Computed values

Ag(100) + 18.1 F/nm² (adsorbed on the bare surface), surface unit cell of 1.33 nm²; r2SCAN+rVV10 (remark: a rebuilt layer, which a real surface needn't reach; from a provisional projection); initial-state average ICOHP of the back bonds to Ag left unbroken, for surface Ag that gains 3 added F neighbours: -0.59 eV; mean ICOHP per intact Ag–Ag back bond in the modified surface, surface Ag carrying 3 added F: -0.61 eV